| Crystal | Space group | System | Method | Remark | Result |
|---|---|---|---|---|---|
| Pb2HgO2(SO4) | P-1, #2 | - | G0W0@r2SCAN (with r2SCAN's spin-orbit coupling added) | - | smallest direct bandgap in single-shot GW (G₀W₀) with spin–orbit effects 4.67 eV; calculated ΔE_g (direct minus fundamental, SOC-corrected G0W0) 0.12 eV |
| MgAl2Ge2 | P-3m1, #164 | - | r2SCAN | - | modulus of rigidity 38 GPa; Young modulus 96 GPa |
| Sn7GeO16 | Immm, #71 | - | r2SCAN | - | volume per atom 12 Å^3/atom |
| Ho2GeSi | Amm2, #38 | neutral vacant Si site (Va_Si) | r2SCAN | 4f moments left out | net magnetic moment of the vacancy supercell relative to the pristine supercell 0.00 μ_B |
| Ba3Zn6Si4TeO20 | C2/m, #12 | - | r2SCAN | - | bulk modulus K 110 GPa |
| Sc32IrSb31 | Im-3m, #229 | - | r2SCAN | - | net magnetization 0.0 Bohr magnetons per atom |
| Ti4MoCo | Cmmm, #65 | - | r2SCAN | - | ΔH_f -0.1 eV per atom |
| Sr4CaO5 | I4/m, #87 | - | r2SCAN+rVV10 | - | volume per atom 16 Å^3/atom |